Calculated properties

orthorhombic CaZrO<sub>3</sub>(010) with a tetragonal AgGaS<sub>2</sub>(101) overlayer by r2SCAN+rVV10 with HSE06 band edges → valence band offset of AgGaS<sub>2</sub> with respect to CaZrO<sub>3</sub> 1.18 eV, conduction band offset of AgGaS<sub>2</sub> with respect to CaZrO<sub>3</sub> -2.18 eV
hexagonal MoSe<sub>2</sub>(0001) with a monoclinic HgCdO<sub>2</sub>(010) overlayer by r2SCAN+rVV10 with HSE06 band edges → valence band offset of HgCdO<sub>2</sub> with respect to MoSe<sub>2</sub> -0.572 eV, conduction band offset of HgCdO<sub>2</sub> with respect to MoSe<sub>2</sub> -0.123 eV